{"formula": "(101) surface of α-cristobalite SiO₂ with a single-silanol density of 4.9 nm⁻²", "case": "etch step (*O)2SiF2 + H2O(g) + H2O(g) → (*O)SiF2(OH) + *OH + H2O(g) (H2O breaking the Si-O back bond, with a second H2O as the proton's relay; once the site has reacted with 1 HF), 1.63 nm² cell", "xc": "HSE06-D3(BJ)//r2SCAN+rVV10", "remark": "r2SCAN+rVV10 missed its lab check on barriers; a higher saddle may lie on the way; the saddle covers only a later part of the step; the saddle covers only part of the step", "intrinsic activation barrier (referenced to the adsorbed reactants) [eV]": 0.98, "energy of the transition state with respect to the infinitely separated reactants [eV]": -0.36, "backward activation energy Ea,b (adsorbed products as reference) [eV]": 0.38, "effective activation energy Ea,eff (largest rise from any state to any subsequent state, desorption included) [eV]": 1.19}
{"formula": "reaction TaS₂(g) + e⁻ → TaS⁺(g) + S(g) + 2e⁻", "xc": "PBE0-D3(BJ)//ωB97X-D3(BJ)", "remark": "not checked against measurements; a ground state's spin is unsure", "thermochemical threshold Eth(0 K) [eV]": 12.78}
{"formula": "metal-ferroelectric-metal stack of (111)-oriented Pca2_1 Hf₀.₅Zr₀.₅O₂ and V-terminated VN(111) at zero bias", "case": "6 cation planes thick, ordered alloy, rock-salt VN strained to fit the film, abrupt single-domain model, polarization counted from cubic fluorite", "xc": "LDA on r2SCAN+rVV10 geometries", "remark": "not checked against measurements; the electrode is strained by up to 6.9%; an electrode reconstructed", "electric field across the film thickness (negative when opposing the polarisation) [MV/cm]": -0.7}
{"formula": "a-Al₂O₃ (7.2 OH/nm²)", "case": "reaction WF6 → WF5* + F* at a full inhibitor layer of acetic acid (bound by AcOH + OH* → C2H3O2* + H2O; 5.4 per nm²), less one molecule per cell,, 1.11 nm² cell, gas at 10 Pa", "xc": "transition-state theory on rev-vdW-DF2//r2SCAN+rVV10", "remark": "not checked against measurements; a higher saddle may lie on the way; a product has no bond to the surface, and might desorb; a surface atom is drawn up, over an unknown barrier; from a constrained structure, not a true saddle; one patch of a glass that a learned potential made; the reference layer relaxed to a lower form; the slab has a lower form; the top may be a constrained point on the way into the layer; with estimated vibrations", "log10(r_net / s⁻¹) per site at 250 °C, competing reactions neglected": -23.2, "log10(r_net / s⁻¹) per site at 400 °C, competing reactions neglected": -18.2, "log10(r_net / s⁻¹) per site at 550 °C, competing reactions neglected": -15.4}
{"formula": "gas-phase ion-pair formation e⁻ + AlCl(OSiMe3) → AlCl⁻ + OSiMe3⁺ (rearranged) + e⁻", "xc": "r2SCAN-D4//ωB97X-D3(BJ)", "remark": "not checked against measurements", "thermochemical threshold Eth(0 K) [eV]": 9.63}
{"formula": "interstitial O in a stack of monoclinic HfO2(010) between Pt(111) electrodes", "case": "1.9 Å from the electrode's outer plane at interface 2, 9.4×10¹³ per cm²", "xc": "PBEsol", "remark": "one site in one model; only its sign was checked against measurements", "ΔΦB,n (> 0 when the effective work function increases) [eV]": 0.18}
{"formula": "loss of H from the side group of cyclo[C(C(CH)(CH₃))CHCHC(CH₂)CHCH]* to the surface, giving cyclo[C(C(C)(CH₃))CHCHC(CH₂)CHCH]* + H*, on Ru(0001)", "xc": "harmonic transition-state theory on r2SCAN+rVV10//rev-vdW-DF2", "remark": "the same calculation in rev-vdW-DF2 missed its lab check on barriers", "base-10 logarithm of the forward reaction rate constant in s⁻¹ at 200 °C": 10.9, "base-10 logarithm of the forward reaction rate constant in s⁻¹ at 300 °C": 11.3, "base-10 logarithm of the forward reaction rate constant in s⁻¹ at 400 °C": 11.6, "log10(k_rev/s⁻¹) at 300 °C, per site at unit coverages": 7.5}
{"formula": "solution-phase equilibrium [VF₅(OH)]⁻ ⇄ [VOF₅]²⁻ + H⁺ (solvent: water)", "xc": "r2SCAN-D4/SMD//B3LYP-D4 with no outer waters and a literature proton hydration energy", "remark": "the same calculation in ωB97M-V/SMD missed its lab check; the method's mean absolute error on like measurements is 4.0 log units", "pK_a at 25 °C": -4.0}